CoFeCrO4 in Imma
functional: r2SCAN+U
other spins edge below the valence band top: 0.08 eV
other spins edge above the conduction band bottom: 0.57 eV

Rb2LiNpCl6 in C2/m, No. 12
functional: r2SCAN+U
other spins edge below the valence band top: 2.25 eV
other spins edge above the conduction band bottom: 0.77 eV

rutile VO2 in P42/mnm
functional: r2SCAN+U
other spins edge below the valence band top: 0.85 eV
other spins edge above the conduction band bottom: 0.92 eV

GaCrV3Se8 in R3m, No. 160
functional: r2SCAN
other spins edge below the valence band top: 0.33 eV
other spins edge above the conduction band bottom: 0.11 eV

C14H6CaCuN2O8 in P21/c
functional: r2SCAN+rVV10
other spins edge below the valence band top: 0.57 eV
other spins edge above the conduction band bottom: 0.29 eV

C16H20MnN2O18 in P-1, No. 2
functional: r2SCAN+U+rVV10
other spins edge below the valence band top: 1.61 eV
other spins edge above the conduction band bottom: 0.01 eV

Na3EuF7 in Cm, No. 8
functional: r2SCAN
other spins edge below the valence band top: 0.15 eV
other spins edge above the conduction band bottom: 3.85 eV

C6H12MnO14P2 in P-1, No. 2
functional: r2SCAN+U+rVV10
other spins edge below the valence band top: 1.09 eV
other spins edge above the conduction band bottom: 0.00 eV

Ba4FeRh2O9 in P321, No. 150
functional: r2SCAN+U
other spins edge below the valence band top: 0.06 eV
other spins edge above the conduction band bottom: 0.01 eV

Na2CuV2O4F6·2H2O in P21/c, No. 14
functional: r2SCAN+U
other spins edge below the valence band top: 0.03 eV
other spins edge above the conduction band bottom: 0.61 eV

MnZrV2O6 in P1
functional: r2SCAN+U
other spins edge below the valence band top: 0.82 eV
other spins edge above the conduction band bottom: 0.98 eV

La2NpO6 in C2/m, No. 12
functional: r2SCAN+U
other spins edge below the valence band top: 0.56 eV
other spins edge above the conduction band bottom: 0.51 eV